Simulation summary

| Crystal | Symmetry | Functional | Total DOS at the Fermi energy calculated with SOC [per eV per atom] |
|---|---|---|---|
| FrFe2F6 | I4_1/amd, no. 141 | r2SCAN+U | 0.35 |